We ran RPBE//rev-vdW-DF2 on CH3NC(CH3)NC adsorbed on Ni(111) (remark: the same calculation in rev-vdW-DF2 missed its lab check) and found that its formation energy taking CH4(g), NH3(g) and H2(g) as reference states is 6.04 eV.

When CCHC(ads) on CO-precovered Ru(0001) with a CO areal density of 3.9 × 10^14 cm⁻² (periodic surface cell of 1.02 square nanometres) is calculated with optB88-vdW//rev-vdW-DF2 (remark: the same calculation in rev-vdW-DF2 missed its lab check on clean surfaces), the formation energy w.r.t. CH4(g) + H2(g) is 3.50 eV and the E_ads − E_ads(clean surface), positive if weaker is 0.08 eV.

We ran optB88-vdW//rev-vdW-DF2 on Ti(N(CH3)2)2(NH3) adsorbed on N/Ti-terminated TiN(100) (remark: the same calculation in rev-vdW-DF2 missed its lab check) and found that its E_form using solid Ti and CH4, NH3 and H2 gases as references is 0.49 eV.

When a-InGaZnO4:F_i (site-averaged, EF at the CBM, relative to ½F2) is calculated with HISS (remark: a learned potential made the glass; not checked against measurements), the formation energy at charge -1 is -3.78 eV.